Computed values

PBE+D3(BJ) predicts that CdI2-type HfSe2 has a bulk modulus of 37 GPa.
In the lab, Fe (Im-3m) shows a bulk modulus of 167 GPa (298 K). r2SCAN gives bcc Fe (space group Im-3m) (remark: doubtful) a bulk modulus of 175 GPa.
SevenNet-0 (machine-learned potential) gives ZrSiC2 (space group Cm) a bulk modulus of 172 GPa.
MACE-MPA-0 (machine-learned potential) predicts that Ba2PbSnO6 (space group Fm-3m) has a bulk modulus of 120 GPa.
MACE-MPA-0 (machine-learned potential) predicts that ordered MgSe0.5Te0.5 (space group No. 160) has a bulk modulus of 43 GPa.
PET-MAD-S 1.6 (machine-learned potential) gives ordered PbS0.5Se0.5 (space group No. 227) a bulk modulus of 52 GPa.
MACE-MPA-0 (machine-learned potential) predicts that Nb3N2O3 (space group Cmc21) (remark: doubtful: it relaxed to a cell whose proportions differ from the given one's by over 8%) has a bulk modulus of 138 GPa.
As measured, Au (Fm-3m) has a bulk modulus of 166 GPa (approximate). PBE predicts that hcp Au (space group P63/mmc) has a bulk modulus of 136 GPa.
SevenNet-l3i5 (machine-learned potential) predicts that Nb8C5 (space group R-3m) has a bulk modulus of 188 GPa.
MACE-MPA-0 (machine-learned potential) gives Sr2RuSnO6 (space group P4/mmm) (remark: not the ground state) a bulk modulus of 152 GPa.
BLYP predicts that NaPbI3 (space group Pm-3m) has a bulk modulus of 12 GPa.
MACE-MPA-0 (machine-learned potential) predicts that Al3PAs2 (space group I-4m2) (on the lattice of Ga3PAs2) has a bulk modulus of 84 GPa.
PBE predicts that BaPtBi (space group P213) has a bulk modulus of 44 GPa.
SevenNet-l3i5 (machine-learned potential) predicts that Al3BiAs2O12 (space group No. 5) has a bulk modulus of 27 GPa.
PBE predicts that Ga2AlBi3 (space group No. 186) has a bulk modulus of 37 GPa.
PET-OMat-S (machine-learned potential) gives CoCuIn3 (space group No. 156) a bulk modulus of 83 GPa.
MACE-MPA-0 (machine-learned potential) predicts that ordered In0.6Al0.4P (space group No. 160) has a bulk modulus of 80 GPa.
PBEsol gives ordered In0.75Ga0.25N (space group No. 215) a bulk modulus of 145 GPa.
PET-OMat-S (machine-learned potential) gives CdZn2S2Te (space group P3m1) a bulk modulus of 50 GPa.
SevenNet-l3i5 (machine-learned potential) gives Ti3TaO8 (space group No. 71) a bulk modulus of 211 GPa.
As measured, unstrained BaTiO3 (cubic perovskite, Pm-3m) has a bulk modulus of 200 GPa. PBE gives BaTiO3 (space group No. 221) (lattice fixed to that of BaTaO3) a bulk modulus of 124 GPa.
SevenNet-l3i5 (machine-learned potential) gives Cu3ZnO4 (space group No. 221) a bulk modulus of 168 GPa.
SevenNet-l3i5 (machine-learned potential) gives HfV2Nb2N5 (space group No. 107) a bulk modulus of 287 GPa.
Measurements on PbS (Fm-3m) find a bulk modulus of 62.2 GPa (300 K). PBEsol gives galena (PbS) a bulk modulus of 60 GPa.